Calculated properties

Calculations on the band of the symmetric N-H stretch of weakly hydrogen-bonded NH2 bonded to Si (the higher in wavenumber of 2 such; 3 modes per cell) at the reacting site before the step N-H* + HfCl4 → N-HfCl3* + HCl on (101)-oriented alpha-cristobalite SiO2 with 4.9 surface NH2 sites per nm² (cell area 1.6 nm²) with r²SCAN+rVV10 (remark: such values missed their lab check in r2SCAN+rVV10; one of several forms of this termination) yield a harmonic wavenumber (intensity-weighted mean) of 3460 cm-1 and a harmonic wavenumber with D in place of H of 2508 cm-1.

Calculations on As on N's site next to interstitial H in wurtzite GaN (space group P63mc) (charge +1, Cs symmetry, local vibrational mode: the 3rd highest of 4, a bend or wag of H across its bond to N) with HSE06 at r²SCAN's lattice yield a harmonic wavenumber (72-site cell, one k-point) of 807 cm-1.

Calculations on a gain peak (mostly the Si-H stretch of SiH3 bonded to Si; the lower in wavenumber of 2 such) in the infrared difference spectrum (after less before, reacting groups only, field normal to the surface, 20 cm-1 line width) of the step Si2H6(g) → Si2H5* + H* (at neighbouring atoms of two dimers in one row (bare Si and bare Ge)) on pristine Si(001)(2×1) (cell area 2.4 nm²) with r²SCAN+rVV10 (remark: the product may have lower forms) yield a harmonic wavenumber of 2191 cm-1.

Calculations on gaseous TeO2Br⁻ (singlet, anion of: bromodioxotellurium) with ωB97X-D3(BJ) yield a harmonic wavenumber (mode 1 of 6 in ascending order) of 143 cm-1, a harmonic wavenumber (mode 2 of 6 in ascending order) of 152 cm-1, a harmonic wavenumber (mode 3 of 6 in ascending order) of 229 cm-1, a harmonic wavenumber (mode 4 of 6 in ascending order) of 308 cm-1, a harmonic wavenumber (mode 5 of 6 in ascending order) of 875 cm-1 and a harmonic wavenumber (mode 6 of 6 in ascending order) of 876 cm-1.